Crystal  Symmetry  Theory  Result  experiment
TmB2C2  P4/mbm, no. 127  DFT (PBEsol)  PBEsol orientation-averaged coefficient of linear thermal expansion α at room temperature in the full quasiharmonic approximation 6.5 ×10⁻⁶ K⁻¹; abs(mean α_L) (PBEsol, 300 K) 6.4 ×10⁻⁶ K⁻¹  -
ScB2C2  Pbam, no. 55  DFT (PBEsol)  PBEsol orientation-averaged coefficient of linear thermal expansion α at room temperature in the full quasiharmonic approximation 5.5 ×10⁻⁶ K⁻¹; magnitude ratio of negative to positive mode contributions to the CTE at room temperature (PBEsol) 0.0 %  -
TiRh6Ir3  C2/m, no. 12  DFT (PBEsol)  PBEsol orientation-averaged coefficient of linear thermal expansion α at room temperature in the full quasiharmonic approximation 8.1 ×10⁻⁶ K⁻¹; magnitude ratio of negative to positive mode contributions to the CTE at room temperature (PBEsol) 0.0 %; PBEsol-calculated average linear TEC mismatch with a 8 × 10⁻⁶ K⁻¹ target in the range 300–1000 K 0.2 ×10⁻⁶ K⁻¹  -
Ce4PdTl12  Im-3m, no. 229  DFT (PBEsol)  PBEsol orientation-averaged coefficient of linear thermal expansion α at room temperature in the full quasiharmonic approximation 22.3 ×10⁻⁶ K⁻¹; magnitude ratio of negative to positive mode contributions to the CTE at room temperature (PBEsol) 0.0 %; mismatch between the PBEsol mean linear thermal expansion coefficient at room temperature and 21 × 10⁻⁶ K⁻¹ 1.7 ×10⁻⁶ K⁻¹  -
ordered Sr0.5Ca0.5Tl8  P4/mmm, no. 123  DFT (PBEsol)  PBEsol orientation-averaged coefficient of linear thermal expansion α at room temperature in the full quasiharmonic approximation 41.8 ×10⁻⁶ K⁻¹; magnitude ratio of negative to positive mode contributions to the CTE at room temperature (PBEsol) 0.0 %; (∂T/∂P)_S at room temperature from PBEsol 18.5 K/GPa  -
Y2PaC2H3  R-3m  PBEsol, fully quasi-harmonic  PBEsol orientation-averaged coefficient of linear thermal expansion α at room temperature in the full quasiharmonic approximation 9.7 ×10⁻⁶ K⁻¹  -
Sc4Re5Al3  P-6m2  DFT (PBEsol)  PBEsol orientation-averaged coefficient of linear thermal expansion α at room temperature in the full quasiharmonic approximation 6.9 ×10⁻⁶ K⁻¹; magnitude ratio of negative to positive mode contributions to the CTE at room temperature (PBEsol) 0.0 %; PBEsol-calculated average linear TEC mismatch with a 8 × 10⁻⁶ K⁻¹ target in the range 300–1000 K 0.9 ×10⁻⁶ K⁻¹  -
Mg2Rh5GaB2  P4/mbm, no. 127  DFT (PBEsol)  PBEsol orientation-averaged coefficient of linear thermal expansion α at room temperature in the full quasiharmonic approximation 9.6 ×10⁻⁶ K⁻¹; magnitude ratio of negative to positive mode contributions to the CTE at room temperature (PBEsol) 0.0 %  -
LuIr2BeB  I4mm, no. 107  DFT (PBEsol)  PBEsol orientation-averaged coefficient of linear thermal expansion α at room temperature in the full quasiharmonic approximation 8.1 ×10⁻⁶ K⁻¹; absolute ratio of negative- to positive-Grüneisen mode contributions to thermal expansion at room temperature (PBEsol) 1 %  -
Pd2SbTe  P-6m2, no. 187  DFT (PBEsol)  PBEsol orientation-averaged coefficient of linear thermal expansion α at room temperature in the full quasiharmonic approximation 13.2 ×10⁻⁶ K⁻¹; magnitude ratio of negative to positive mode contributions to the CTE at room temperature (PBEsol) 1 %; PBEsol-calculated average linear TEC mismatch with a 8 × 10⁻⁶ K⁻¹ target in the range 300–1000 K 4.4 ×10⁻⁶ K⁻¹  -
Li2LaIn  Fm-3m  DFT (PBEsol)  PBEsol orientation-averaged coefficient of linear thermal expansion α at room temperature in the full quasiharmonic approximation 22.4 ×10⁻⁶ K⁻¹; magnitude ratio of negative to positive mode contributions to the CTE at room temperature (PBEsol) 0.0 %  -
barium metaniobate  Pbam, no. 55  DFT (PBEsol)  PBEsol orientation-averaged coefficient of linear thermal expansion α at room temperature in the full quasiharmonic approximation 8.4 ×10⁻⁶ K⁻¹; magnitude ratio of negative to positive mode contributions to the CTE at room temperature (PBEsol) 8 %; PBEsol thermal pressure coefficient between 300 and 1000 K 3.02 MPa/K  -
Li3TbBi2  P-3m1, no. 164  DFT (PBEsol)  PBEsol orientation-averaged coefficient of linear thermal expansion α at room temperature in the full quasiharmonic approximation 23.9 ×10⁻⁶ K⁻¹; (∂T/∂P)_S at room temperature from PBEsol 11.1 K/GPa  -
Y3Ir  Pnma, no. 62  DFT (PBEsol)  PBEsol orientation-averaged coefficient of linear thermal expansion α at room temperature in the full quasiharmonic approximation 11.6 ×10⁻⁶ K⁻¹; magnitude ratio of negative to positive mode contributions to the CTE at room temperature (PBEsol) 0.0 %  -
MnZr6I12  R-3, no. 148  DFT (PBEsol)  PBEsol orientation-averaged coefficient of linear thermal expansion α at room temperature in the full quasiharmonic approximation 32.7 ×10⁻⁶ K⁻¹; magnitude ratio of negative to positive mode contributions to the CTE at room temperature (PBEsol) 0.0 %; (∂T/∂P)_S at room temperature from PBEsol 17.0 K/GPa  -
GaAl4GeSb4  I-4, no. 82  DFT (PBEsol)  PBEsol orientation-averaged coefficient of linear thermal expansion α at room temperature in the full quasiharmonic approximation 4.2 ×10⁻⁶ K⁻¹; magnitude ratio of negative to positive mode contributions to the CTE at room temperature (PBEsol) 47 %  -
GaSi2As  P3m1, no. 156  DFT (PBEsol)  PBEsol orientation-averaged coefficient of linear thermal expansion α at room temperature in the full quasiharmonic approximation 4.6 ×10⁻⁶ K⁻¹; magnitude ratio of negative to positive mode contributions to the CTE at room temperature (PBEsol) 19 %  -
HfMoSb4  Cm, no. 8  PBEsol, fully quasi-harmonic  PBEsol orientation-averaged coefficient of linear thermal expansion α at room temperature in the full quasiharmonic approximation 9.2 ×10⁻⁶ K⁻¹  -
Ba2Cu3P4  Ibam, no. 72  DFT (PBEsol)  PBEsol orientation-averaged coefficient of linear thermal expansion α at room temperature in the full quasiharmonic approximation 16.7 ×10⁻⁶ K⁻¹; magnitude ratio of negative to positive mode contributions to the CTE at room temperature (PBEsol) 0.0 %  -
HoHf3TaC5  R3m  PBEsol, fully quasi-harmonic  PBEsol orientation-averaged coefficient of linear thermal expansion α at room temperature in the full quasiharmonic approximation 6.4 ×10⁻⁶ K⁻¹  -
AlB2-type zirconium boride  -  DFT (PBEsol)  PBEsol orientation-averaged coefficient of linear thermal expansion α at room temperature in the full quasiharmonic approximation 4.9 ×10⁻⁶ K⁻¹; magnitude ratio of negative to positive mode contributions to the CTE at room temperature (PBEsol) 0.0 %  linear thermal expansion coefficient 5.9 10⁻⁶/K (AlB2 type (C32), ceramic)
Tl3Pb  Pm-3m, no. 221  PBEsol, fully quasi-harmonic  PBEsol orientation-averaged coefficient of linear thermal expansion α at room temperature in the full quasiharmonic approximation 35.6 ×10⁻⁶ K⁻¹  -
CaAgP  P-62m, no. 189  PBEsol, fully quasi-harmonic  PBEsol orientation-averaged coefficient of linear thermal expansion α at room temperature in the full quasiharmonic approximation 18.8 ×10⁻⁶ K⁻¹  -
YbAs  Fm-3m  DFT (PBEsol)  PBEsol orientation-averaged coefficient of linear thermal expansion α at room temperature in the full quasiharmonic approximation 14.5 ×10⁻⁶ K⁻¹; magnitude ratio of negative to positive mode contributions to the CTE at room temperature (PBEsol) 0.0 %  -
filled Re3B-type V3PN  -  DFT (PBEsol)  PBEsol orientation-averaged coefficient of linear thermal expansion α at room temperature in the full quasiharmonic approximation 9.2 ×10⁻⁶ K⁻¹; magnitude ratio of negative to positive mode contributions to the CTE at room temperature (PBEsol) 0.0 %; abs(mean α_L) (PBEsol, 300 K) 8.8 ×10⁻⁶ K⁻¹  -
LaOsSi3  I4mm, no. 107  PBEsol, fully quasi-harmonic  PBEsol orientation-averaged coefficient of linear thermal expansion α at room temperature in the full quasiharmonic approximation 8.5 ×10⁻⁶ K⁻¹  -
BaPd2Cd4  P42/mnm  DFT (PBEsol)  PBEsol orientation-averaged coefficient of linear thermal expansion α at room temperature in the full quasiharmonic approximation 17.7 ×10⁻⁶ K⁻¹; magnitude ratio of negative to positive mode contributions to the CTE at room temperature (PBEsol) 0.0 %; mismatch between the PBEsol mean linear thermal expansion coefficient at room temperature and 21 × 10⁻⁶ K⁻¹ 5.1 ×10⁻⁶ K⁻¹  -
YbAg3  Pmmn, no. 59  DFT (PBEsol)  PBEsol orientation-averaged coefficient of linear thermal expansion α at room temperature in the full quasiharmonic approximation 29.1 ×10⁻⁶ K⁻¹; magnitude ratio of negative to positive mode contributions to the CTE at room temperature (PBEsol) 0.0 %  -
Mg4Rh7As6  Im-3m, no. 229  DFT (PBEsol)  PBEsol orientation-averaged coefficient of linear thermal expansion α at room temperature in the full quasiharmonic approximation 11.5 ×10⁻⁶ K⁻¹; magnitude ratio of negative to positive mode contributions to the CTE at room temperature (PBEsol) 0.0 %  -
HfCu2Si2  I4/mmm, no. 139  DFT (PBEsol)  PBEsol orientation-averaged coefficient of linear thermal expansion α at room temperature in the full quasiharmonic approximation 11.7 ×10⁻⁶ K⁻¹; magnitude ratio of negative to positive mode contributions to the CTE at room temperature (PBEsol) 0.0 %  -
Ti5Si3N  P6_3/mcm, no. 193  DFT (PBEsol)  PBEsol orientation-averaged coefficient of linear thermal expansion α at room temperature in the full quasiharmonic approximation 8.4 ×10⁻⁶ K⁻¹; magnitude ratio of negative to positive mode contributions to the CTE at room temperature (PBEsol) 0.0 %  -
Hf6OsSb2  P-62m, no. 189  PBEsol, fully quasi-harmonic  PBEsol orientation-averaged coefficient of linear thermal expansion α at room temperature in the full quasiharmonic approximation 9.4 ×10⁻⁶ K⁻¹  -